{"formula": "wurtzite AlN", "sg": "P63mc", "case": "Ca on Al's site next to Ca on Al's site, charge 0, spin 1, about C1 symmetry, nucleus: N with 2 Al at 1.84 to 1.85 Å and 2 Ca at 2.21 to 2.27 Å, with the most spin", "xc": "DD-PBE0 on HSE06 geometries", "isotropic ¹⁴N hfcc [MHz]": 9.18, "¹⁴N anisotropic hyperfine constant b (A∥ = a + 2b) [MHz]": 18.0, "e²Qq/h (¹⁴N) [MHz]": 5.81, "Voronoi atomic spin population ρ [electrons]": 0.776}
{"formula": "h-boron nitride", "sg": "P63/mmc, hexagonal", "case": "silicon at the boron position adjacent to silicon at the boron position, at the measured lattice, charge +1, spin 1/2, about C1 symmetry, nucleus: N with 1 B at 1.43 Å and 2 Si at 1.65 to 1.71 Å, 1.71 Å from the atom with the most spin", "xc": "DD-PBE0 on HSE06 geometries", "isotropic ¹⁴N hfcc [MHz]": 20.3, "¹⁴N anisotropic hyperfine constant b (A∥ = a + 2b) [MHz]": 4.05, "e²Qq/h (¹⁴N) [MHz]": -1.82, "Voronoi atomic spin population ρ [electrons]": 0.077}
{"formula": "wurtzite gallium nitride", "case": "calcium at the gallium position adjacent to scandium at the gallium position, charge +1, spin 1, about Cs symmetry, nucleus: N with 4 Ga at 1.93 to 1.96 Å, 2.89 Å from the atom with the most spin, mean of 2 alike", "xc": "PBEsol on HSE06 geometries", "isotropic ¹⁴N hfcc [MHz]": 0.84, "¹⁴N anisotropic hyperfine constant b (A∥ = a + 2b) [MHz]": 1.32, "e²Qq/h (¹⁴N) [MHz]": 0.31, "Voronoi atomic spin population ρ [electrons]": 0.059}
{"formula": "beta-silicon nitride", "sg": "P63/m, hexagonal", "case": "iridium at an interstitial site, charge 0, spin 1/2, about C1 symmetry, nucleus: N with 3 Si at 1.73 to 1.74 Å, 3.18 Å from the atom with the most spin", "xc": "DD-PBE0 on HSE06 geometries", "isotropic ¹⁴N hfcc [MHz]": 1.90, "¹⁴N anisotropic hyperfine constant b (A∥ = a + 2b) [MHz]": 0.61, "e²Qq/h (¹⁴N) [MHz]": -2.35, "Voronoi atomic spin population ρ [electrons]": 0.013}
{"formula": "orthorhombic disilicon dinitride oxide (Si2N2O)", "sg": "Cmc21, orthorhombic", "case": "aluminum at the silicon position adjacent to an oxygen-on-nitrogen antisite defect, charge -1, spin 1/2, about C1 symmetry, nucleus: N with 3 Si at 1.73 to 1.74 Å, 2.73 Å from the atom with the most spin", "xc": "PBEsol on HSE06 geometries", "remark": "this charge is never the stable one", "isotropic ¹⁴N hfcc [MHz]": 7.54, "¹⁴N anisotropic hyperfine constant b (A∥ = a + 2b) [MHz]": 2.19, "e²Qq/h (¹⁴N) [MHz]": -1.93, "Voronoi atomic spin population ρ [electrons]": 0.054}